formula & system & method & remark & result \\
\hline
otherwise clean Ge(001)-2×1 & reaction CH2* → CH* + H* (decomposition of an adsorbed fragment; the group's H moves to a surface Ge atom that is two bonds from its site) bridging the two atoms of one dimer (Ge and Ge), 2.56 nm² cell & transition-state theory on RPBE//r2SCAN+rVV10 & r2SCAN+rVV10 missed its lab check on barriers; other bonds change too; the surface rearranged as it relaxed & log10 of the rate constant in s⁻¹ from the start of the path at 300 °C -7.4; log10 of the rate constant in s⁻¹ from the start of the path at 400 °C -4.3; log10 of the rate constant in s⁻¹ from the start of the path at 500 °C -2.0 \\
α-cristobalite SiO$_2$(101) with a single-silanol surface concentration of 4.9 × 10¹⁴ cm⁻² & reaction O-Zr(NEtMe)3* → O-Zr(NEtMe)(NMeCHMe)* + HNEtMe (hydrogen transfer between ligands; following O-H* + Zr(NEtMe)4 → O-Zr(NEtMe)3* + HNEtMe; the grafted Zr is bonded to one O and one OH of the surface), simulation box cross-sectional area: 1.63 nm2 & transition-state theory on rev-vdW-DF2//r2SCAN+rVV10 & not checked against measurements; the products lie above the transition state & log10 of the first-order rate constant for barrier crossing in 1/s at 100 °C -2.4; log10 of the first-order rate constant for barrier crossing in 1/s at 200 °C 0.8; log10 of the first-order rate constant for barrier crossing in 1/s at 300 °C 3.0; log10 of the first-order rate constant for barrier crossing in 1/s at 400 °C 4.5 \\
2×1 reconstruction of the clean Si(001) surface & reaction SiH2Cl2(g) → SiHCl2* + H* (dissociative adsorption) at the two atoms of one dimer (bare Si and bare Si), slab model with a 2.36 nm² lateral cell & transition-state theory on rev-vdW-DF2//r2SCAN+rVV10 & r2SCAN+rVV10 missed its lab check on barriers & log k (base 10, s⁻¹) referenced to the adsorbed state, T = 400 °C 9.4; log k (base 10, s⁻¹) referenced to the adsorbed state, T = 600 °C 10.0 \\
β-Si3N4(0001) with 6.0 NH2 and 6.0 NH per nm² & reaction N-H* + VCl4 → N-VCl3* + HCl (first ligand exchange), 1.50 nm² cell & transition-state theory on HSE06-D3(BJ)//r2SCAN+rVV10 & r2SCAN+rVV10 missed its lab check on barriers; a lower path may exist & log k (base 10, s⁻¹) referenced to the adsorbed state, T = 400 °C 6.7 \\
clean m-HfO$_2$($\bar{1}$11) & reaction InMe2* → InMe* + Me* (further dissociation; following InMe3 → InMe2* + Me*; the grafted In is bonded to two O of the surface), simulation box cross-sectional area: 1.31 nm2 & transition-state theory on rev-vdW-DF2//r2SCAN+rVV10 & not checked against measurements & log10 of the first-order rate constant for barrier crossing in 1/s at 100 °C -3.3; log10 of the first-order rate constant for barrier crossing in 1/s at 200 °C -0.2; log10 of the first-order rate constant for barrier crossing in 1/s at 300 °C 1.9; log10 of the first-order rate constant for barrier crossing in 1/s at 400 °C 3.4 \\
hydroxylated α-Al2O3(0001), with 15.3 bridging OH per nm² & reaction O-BCl2* + H2O → O-BCl(OH)* + HCl (co-reactant's ligand exchange; following O-H* + BCl3 → O-BCl2* + HCl; the grafted B is bonded to one O of the surface), 1.37 nm² cell & transition-state theory on HSE06-D3(BJ)//r2SCAN+rVV10 & r2SCAN+rVV10 missed its lab check on barriers; a lower path may exist & decadic logarithm of the unimolecular rate constant (s⁻¹) for reaction of the adsorbed complex at 300 °C 7.5; decadic logarithm of the unimolecular rate constant (s⁻¹) for reaction of the adsorbed complex at 400 °C 8.1 \\